DFT results

According to r2SCAN+rVV10, the 180° domain wall on (110) in polar orthorhombic (Pca21) HfO2 (a twin that exchanges a and b, by the operation (b,a,-c)) has a mean Hf bond length in the bulk-like region of a domain of 2.143 Å, a mean bond length dav of Hf in the domain-wall layer of 2.146 Å and an average bond distance around Hf in the transition state of domain-wall migration of 2.165 Å.

At the r2SCAN+rVV10 level, the 180° domain wall on (100) in polar orthorhombic (Pca21) Hf0.5Zr0.5O2 (with the tetragonal pattern kept and the polar layers in register, cations ordered in planes that alternate along c, at -3% biaxial strain across the polar axis) shows a mean Hf bond length in the bulk-like region of a domain of 2.118 Å, a mean Zr bond length in the bulk-like region of a domain of 2.134 Å, a mean bond length dav of Hf in the domain-wall layer of 2.118 Å, a mean bond length dav of Zr in the domain-wall layer of 2.122 Å, an average bond distance around Hf in the transition state of domain-wall migration of 2.140 Å and an average bond distance around Zr in the transition state of domain-wall migration of 2.111 Å.